DFT results

| compound | symmetry | system | functional | result |
|---|---|---|---|---|
| tetragonal CoNiSi₄ | P4/mmm | substitutional indium impurity at the silicon site, (001)-oriented, in-plane biaxial strain of -1%, 1 of 16 sites doped | optB88-vdW | density of states N(E) averaged over approximately EF ± 0.4 eV 0.219 states/eV per atom |
| Al3V3C4O4 | Pm | - | DFT-PBE | density of states N(E) averaged over approximately EF ± 0.4 eV 0.307 states/eV per atom; electron spin polarization in an energy window around EF 58.67 %; maximum spin magnetic moment on a single atom 0.926 μB |
| PdPt3Si4 | Amm2 | - | rSCAN | density of states N(E) averaged over approximately EF ± 0.4 eV 0.156 states/eV per atom |
| orthorhombic ordered TiSi₀.₇₅Ge₀.₂₅ | Fmmm | neutral silicon vacancy (next to 2 Ge, 2 Si and 8 Ti), simulation box of 32 atoms | rev-vdW-DF2 | density of states N(E) averaged over approximately EF ± 0.4 eV 0.713 states/eV per atom |